Simulation summary

Ta on Au(110) in pseudomorphic registry by DFT (PBEsol) (remark: the same calculation in r2SCAN+rVV10 missed its lab check on wetting) -> energy per atom to add monolayer 1 from the unstrained bulk metal (negative if it wets) 1.32 eV, energy per atom to add monolayer 2 from the unstrained bulk metal 0.04 eV, energy per atom to add monolayer 3 from the unstrained bulk metal 0.09 eV, change in surface energy from the first monolayer, against the bulk metal 1.79 J/m², binding energy per atom of the first monolayer against free atoms (positive if bound) 7.61 eV, energy per atom to bury the first monolayer under the substrate's top layer -1.28 eV
a-SiO2 with an OH site density of 4.1 sites/nm², bis(tert-butylimido)bis(dimethylamido)molybdenum adsorbed on a full inhibitor layer of acetic acid (bound by AcOH + OH* → C2H3O2* + H2O; 3.4 per nm²), 1.45 nm² cell by transition-state theory on rev-vdW-DF2//r2SCAN+rVV10 (remark: not checked against measurements; one patch of a glass that a learned potential made; the slab has a lower form; with estimated vibrations) -> log10 of the rate constant of molecular desorption in s⁻¹ (150 °C) 11.8
Mo (Im-3m), free-standing 1.12 nm thick (110) film, 5 atomic layers, 300 K, current along [001] by r2SCAN meta-GGA (remark: not checked against measurements) -> ballistic conductance per width 19.6 G₀/nm, ballistic conductance per cross-sectional area 1.36 ×10¹⁵ S/m², ratio to the bulk's ballistic conductance per area 1.10, ratio to the bulk's conductivity (at the same constant relaxation time) 0.967
substitutional Hf on the Ta site in amorphous Ta2N, mean over sites by r2SCAN meta-GGA (remark: not checked against measurements; a learned potential made the glass; some hops don't start from their lowest state; sites were chosen for an easy hop of the host's atom) -> binding energy to a neighbouring Ta vacancy (positive if they attract) 0.53 eV, barrier to hop into a neighbouring Ta vacancy 0.63 eV, activation energy of the vacancy hop relative to Ta's own (barrier difference less binding) -0.61 eV
gas-phase dissociative electron attachment e⁻ + GeEtCl → GeEt⁻ + Cl by ωB97M-V//ωB97X-D3(BJ) (remark: not checked against measurements) -> thermochemical threshold energy at 0 K 3.42 eV
gaseous Mo(CO)5(N2), name: pentacarbonyl(dinitrogen)molybdenum by ωB97M-V//ωB97X-D3(BJ) -> Mo 4d share of the orbital emptied by vertical ionization 67 %, O 2p share of the orbital emptied by vertical ionization 16 %, C 2p share of the orbital emptied by vertical ionization 10 %, N 2p share of the orbital emptied by vertical ionization 4 %, root-mean-square radius of the orbital emptied by vertical ionization 1.9 Å
CaPt5 (P6/mmm, #191) by LAK (remark: not checked against measurements) -> product ρλ of resistivity and mean free path (constant mean free path, along a) 14.5 ×10⁻¹⁶ Ω m², product ρλ of resistivity and mean free path (constant mean free path, along c) 8.57 ×10⁻¹⁶ Ω m², product ρλ of resistivity and mean free path (constant mean free path, averaged over directions) 11.8 ×10⁻¹⁶ Ω m²
substitutional Cl on the O site in amorphous In-Ga-O (In:Ga = 1:1), at an O site originally bonded to Ga at 1.84 Å, Ga at 1.84 Å, In at 2.18 Å by HSE06 (relaxed in HSE06) (remark: a learned potential made the glass; not checked against measurements; one site in one model; the ion has left its site, so it's more like an interstitial near a neutral vacancy) -> transition level below conduction band (+1/-1) -0.61 eV
amorphous mixed oxide of indium, gallium and zinc in the atomic proportions 10:1:1, O atom (bonded to 3 In; 1.69 Å from the defect) at interstitial H (charge -1; as a hydroxyl; nearest metals In at 2.6 Å, In at 2.6 Å, In at 2.6 Å, In at 2.7 Å and In at 3.4 Å) by LAK on r2SCAN geometries (remark: such values missed their lab check; a learned potential made the glass; it may ionize in a larger cell; metals trap two of the electrons, and in HSE06 such forms are almost never as stable as charge +1; the sign means little, as η is near 1) -> quadrupole coupling C_Q of ¹⁷O 3.74 MHz
Cl on the Si site at the (011) twin boundary in C54 TiSi2, one solute atom per 1.13 nm², with a the shortest axis and c the longest by DFT (PBEsol) (remark: not checked against measurements) -> segregation energy from a substitutional site in bulk TiSi2 (negative if bound) (most stable site) -0.04 eV
CuAl2 (I4/mcm, #140), aluminum-site niobium (Nb_{Al}) by LAK + defect scattering theory (remark: not checked against measurements) -> residual resistivity in the dilute limit (averaged over directions) 16.3 μΩ cm per at.%
surface reaction CH2N_ads → CH2_ads + N_ads on CoSi(100), Co/Si termination by harmonic transition-state theory on rev-vdW-DF2 (remark: this method missed its lab check on barriers) -> log10 of the forward rate constant in s⁻¹ (200 °C) -1.2, log10 of the forward rate constant in s⁻¹ (300 °C) 1.3, log10 of the forward rate constant in s⁻¹ (400 °C) 3.1, log10 of the backward rate constant in s⁻¹ (300 °C, per site at unit coverages) 4.3
the gas-phase dissociative electron attachment e⁻ + GaMe3(PH3) → GaMe3⁻ + PH3 by B2GP-PLYP-D3(BJ)//ωB97X-D3(BJ) (remark: not checked against measurements) -> thermochemical threshold energy at 0 K 0.53 eV
gas-phase formation of SH⁻ from Bi(SH)⁻ by loss of atomic Bi by ωB97M-V//ωB97X-D3(BJ) (remark: not checked against measurements) -> dissociation energy at 0 K 1.51 eV
La2Ni3 (Cmce, #64), r2SCAN structure, axes a < c < b by DFT (PBEsol) -> ballistic conductance per area (across the (001) plane) 0.452 ×10¹⁵ S/m², ballistic conductance per area (across the (100) plane) 0.451 ×10¹⁵ S/m², ballistic conductance per area (across the (010) plane) 0.432 ×10¹⁵ S/m², ballistic conductance per area (across the (110) plane) 0.457 ×10¹⁵ S/m², ballistic conductance per area (across the (101) plane) 0.451 ×10¹⁵ S/m², ballistic conductance per area (across the (011) plane) 0.444 ×10¹⁵ S/m²
amorphous mixed oxide of indium, gallium and zinc in the atomic proportions 5:1:3, O atom (neighbours Ga at 1.92 Å (which has 4 O), Zn at 2.16 Å (5 O), In at 2.24 Å (6 O), In at 2.28 Å (6 O); 2.48 Å from the defect) at interstitial H (charge 0; as H on metal; nearest metals Zn at 1.7 Å, In at 2.7 Å, In at 2.9 Å, Zn at 2.9 Å and In at 3.5 Å) by HSE06 on r2SCAN geometries (remark: a learned potential made the glass; the structure isn't a minimum in HSE06; this form is never the stable one in HSE06) -> isotropic ¹⁷O hyperfine coupling -43.8 MHz, principal ¹⁷O hyperfine value (smallest in size) -29.9 MHz, principal ¹⁷O hyperfine value (middle in size) -30.1 MHz, principal ¹⁷O hyperfine value (largest in size) -71.2 MHz
wurtzite AlN with La on 25% of the cation sites, stress-free, one quasi-random Al36La12N48 cell by r2SCAN meta-GGA (remark: the same calculation in r2SCAN+rVV10 missed its lab check) -> electromechanical coupling kt² 3.0 %
amorphous InGaZnO4 quenched at 3 K/ps, O atom (bonded to 1 In, 1 Ga and 2 Zn at 1.92 to 2.31 Å), defect-free, quenched sample 2 by r2SCAN meta-GGA (remark: such values missed their lab check; a learned potential made the glass) -> quadrupole coupling C_Q of ¹⁷O 1.74 MHz, field-gradient asymmetry η 0.75
the gas-phase dissociative electron attachment e⁻ + SnH(OMe) → Sn(OMe) + H⁻ by r2SCAN-D4//ωB97X-D3(BJ) (remark: not checked against measurements) -> thermochemical threshold energy at 0 K 1.93 eV
Si, interstitial germanium (Ge_{i}), charge +1, spin 1/2, about C3v symmetry by HSE06 hybrid DFT (remark: this charge is never the stable one; probably depends on the cell's size) -> net spin on all the Ge atoms 0.19 electrons, net spin on all the Si atoms 0.81 electrons
a-Si3N4 with 4.3 NH2/nm² and 4.3 NH/nm², reaction [C5H7O2]* + Hf(NO3)4 → NO3* + [C5H7O2]Hf(NO3)3 at a full inhibitor layer of acetylacetone (enol) (bound by Hacac + NH2* → C5H7O2* + NH3; 3.4 per nm²), 1.16 nm² cell by optB88-vdW//r2SCAN+rVV10 (remark: not checked against measurements; its edge-sharing tetrahedra may be unusually reactive; one patch of a glass that a learned potential made; the slab has a lower form) -> reaction energy (from the separated reactants to the adsorbed products) -0.85 eV, reaction energy (from the separated reactants to the separated products) -0.49 eV
Al2O3 (amorphous, 7.2 surface OH per nm²), Cl atom (bonded to Al; accepting an H bond from O; one of 3 alike) of intact adsorbed AlCl3, coverage 0.90 per nm² by PBEsol ΔSCF on r2SCAN+rVV10 geometries (remark: not checked against measurements; one small patch, and a learned potential made the glass; the surface is metastable, as it has a lower form; a bond of the surface opens) -> core-level Cl 2p3/2 binding-energy shift (relative to Cl bonded to Al in gaseous AlCl3) -2.22 eV
CH3CH2CH2CH3 adsorbed on Si-terminated HfSi(210) (axes b < c < a) by rev-vdW-DF2 (remark: this method missed its lab check on binding energies) -> harmonic free energy of adsorption at 10 Pa (200 °C) 0.62 eV, harmonic free energy of adsorption at 10 Pa (300 °C) 0.85 eV, harmonic free energy of adsorption at 10 Pa (400 °C) 1.08 eV
W (110), bare, bis(cyclopentadienyl)dimethylhafnium adsorbed on a full inhibitor layer of trimethoxy(propyl)silane (bound by Si(nPr)(OMe)3 → SiC5H13O2* + CH2O* + ½ H2; 2.0 per nm²), 1.48 nm² cell by transition-state theory on r2SCAN+rVV10 (remark: not checked against measurements; with estimated vibrations) -> Arrhenius activation energy of molecular desorption (250 °C) 0.70 eV, log10 of the prefactor of molecular desorption in s⁻¹ (250 °C) 17.8, log10 of the rate constant of molecular desorption in s⁻¹ (150 °C) 9.5, log10 of the rate constant of molecular desorption in s⁻¹ (250 °C) 11.1, log10 of the rate constant of molecular desorption in s⁻¹ (350 °C) 12.1